DFT results

crystal	space group	functional	remark	relative energy vs. the 2H polytype [meV per atom]
rhenium ditelluride	P-3m1, no. 164	PET-OMat-S (machine-learned potential)	doubtful: it includes the strain energy of another functional's geometry	103.5
tungsten(IV) sulfide	Pa-3, no. 205	DFT-PBE	doubtful: it includes the strain energy of another functional's geometry	681.6